compound  symmetry  case  method  result
tetragonal KAlSi  P4/nmm, no. 129  (001) face  r2SCAN+rVV10  work function 1.57 eV
orthorhombic TiNb3Re2B4  Pmm2, no. 25  (013) face  r2SCAN  surface energy 2.99 J/m2
monoclinic PdTi39N40  Cm, no. 8  neutral vacant N site (Va(N))  r2SCAN  change of the net moment by a vacancy 0.00 μB
Cs2AsTe3  P21/c  -  r2SCAN+rVV10  net moment 0.00 μB/atom
trigonal Ba2SrMgTa2O9  P3m1, no. 156  -  HSE06  calculated band gap 4.87 eV
monoclinic Er2Pt9Ga3  C2/c, no. 15  (31-1) face  r2SCAN  surface energy 1.73 J/m2
orthorhombic Cs2Ca2BiSb  Pmma, no. 51  -  HSE06  calculated band gap 1.94 eV
monoclinic CaLuSi2  P2_1/m, no. 11  -  r2SCAN  shear modulus 57 GPa; Young's modulus 138 GPa
orthorhombic Nb5Co  Cmmm, no. 65  (111) face, spin-restricted  r2SCAN  work function 3.95 eV
tetragonal CsAuSn14Te14  I4/m, no. 87  -  HSE06  calculated band gap 0.00 eV
rhombohedral LiMoIn26P26  R3m, no. 160  (11-20) face  r2SCAN+rVV10  surface energy 0.80 J/m2
tetragonal La3Ru2Zn2P  I4/mmm, no. 139  -  PBEsol  density 7.44 g/cm³; energy above competing phases 130 meV/atom; states at Fermi level 0.58 per eV per atom
triclinic Ba16AcSn15O47F  P1, no. 1  -  B3LYP  calculated band gap 2.85 eV
Mg2CdZnSe4  I-42m  -  r2SCAN+rVV10  net moment 0.00 μB/atom
orthorhombic Zr8Si8Sb3AsTe4  Cmm2, no. 35  -  r2SCAN  bulk modulus 100 GPa
rhombohedral BaMg6Al6Ti2O20  R-3, no. 148  -  r2SCANh  calculated band gap 5.13 eV
Cu2SbTe2  Pnma  -  r2SCAN  volume 26.9 Å³/atom
trigonal KNa11Rh6F36  P3, no. 143  -  r2SCANh  volume 13.0 Å³/atom
monoclinic Zn2PtO4  Cm, no. 8  -  r2SCAN  density 8.26 g/cm³; energy above competing phases 13 meV/atom; cohesive energy 4.05 eV/atom
La2Mg12O15  P-4m2  -  r2SCAN+U  energy of formation -3.07 eV/atom
Ga2AlSe3  P-31m  -  r2SCAN+rVV10  calculated least direct gap 1.43 eV
trigonal Li2Ta7C6N2  P-3m1, no. 164  -  r2SCAN  density 12.75 g/cm³; energy above competing phases 23 meV/atom; cohesive energy 7.48 eV/atom; states at Fermi level 0.26 per eV per atom
orthorhombic NbW2B  Pmmn, no. 59  (001) face  r2SCAN  work function 3.97 eV
orthorhombic thorium monosilicide (ThSi)  Pnma, no. 62  (010) face  r2SCAN+rVV10  work function 2.99 eV